When an yttrium atom occupying a lanthanum lattice site in hexagonal La2O3 (charge -1, spin 1/2, about Cs symmetry, nucleus: La with 7 O at 2.35 to 2.83 Å, 3.83 Å from the atom with the most spin, mean of 2 alike) is calculated with DFT-HSE06 (remark: hardly checked against measurements for such a metal; the defect's images may have set the spin's place; the orbital term is left out, and may be large; the isotropic part lacks core polarization), the principal ¹³⁹La hyperfine coupling of smallest magnitude is -1.78 MHz, the lanthanum-139 principal hyperfine constant A2 (second largest in magnitude) is -12.2 MHz and the largest-magnitude principal value of the HFC tensor A(¹³⁹La) is -14.3 MHz.

We ran DFT-HSE06 on a lanthanum atom occupying a hafnium lattice site adjacent to copper at an interstitial site in monoclinic HfO2 in P21/c, no. 14 (charge -1, spin 1/2, about C1 symmetry, nucleus: La with 7 O at 2.24 to 2.46 Å, part of the defect, 3.05 Å from the atom with the most spin) (remark: hardly checked against measurements for such a metal; this charge is never the stable one; the isotropic part lacks core polarization) and found that its principal ¹³⁹La hyperfine coupling of smallest magnitude is -4.72 MHz, its lanthanum-139 principal hyperfine constant A2 (second largest in magnitude) is -5.28 MHz and its largest-magnitude principal value of the HFC tensor A(¹³⁹La) is -5.79 MHz.